Simulation summary

gas-phase reaction Zr(iPr)(OMe)3 → ZrH(OMe)3 + propene by PBE0-D3(BJ) (remark: not checked against measurements) → reaction enthalpy at 298 K 112.4 kJ/mol, reaction entropy at 298 K and 1 bar 158 J/(mol K)
gas-phase electron-impact dissociative ionization e + CH2FO → HCHO⁺ + F + 2e, parent molecule: fluoromethoxy radical by ωB97M-V//ωB97X-D3(BJ) (remark: not checked against measurements) → thermochemical threshold energy at 0 K 12.65 eV
aqueous silicon–hydrogen bond oxidation in the Si(SiH3)(OH)2–H cluster model of Si with H2O2 as the oxidizer, 3 extra explicit H2O, [etchant] = 1 M, multistep oxidation pathway by LC-ωPBE-D3(BJ)/SMD//B3LYP-D4 (remark: this method missed its lab check; the change with temperature is unreliable) → log10 of the Eyring rate per bond in s⁻¹ (80 °C, 1 mol/L of etchant) -9.7
gas-phase reaction AlMe2(NHiPr) → AlHMe2 + HN=CMe2 by CCSD(T)//PBE0-D3(BJ) (remark: not checked against measurements) → reaction enthalpy at 298 K 176.2 kJ/mol
gaseous CCl2, name: dichloromethylene by ωB97M-V without VV10//ωB97X-D3(BJ) → dipole moment 1.15 D, mean static electronic polarizability 6.50 Å³
As substituting for one Mo atom at a depth of 5.2 Å in Mo(111) by rev-vdW-DF2 → height of As above the clean surface's top atoms -5.17 Å, displacement of As from the lattice site 0.02 Å, distance from As to the nearest Mo 2.66 Å, Bader charge of As -0.69 e, largest displacement of a host atom 0.03 Å
cubic diamond (carbon), S at a substitutional site (S_{C}), most stable geometry for each charge state by r2SCAN → relaxation volume (charge +2, Fermi level at the valence band top) 7.8 Å³, relaxation volume (charge +2, Fermi level at the conduction band bottom) 9.5 Å³, slope of the formation energy with tensile biaxial strain in the (001) plane (charge +2, Fermi level at the valence band top) -393 meV/%, slope of the formation energy with tensile strain under uniaxial stress along [110] (charge +2, Fermi level at the valence band top) -194 meV/%
amorphous indium gallium zinc oxide with an atomic ratio of In:Ga:Zn = 10:1:1, O atom (bonded to 3 In and 1 Ga at 1.95 to 2.42 Å), quenched sample no. 2, free of defects by LAK on r2SCAN geometries (remark: such values missed their lab check; a learned potential made the glass) → quadrupole coupling C_Q of ¹⁷O -1.83 MHz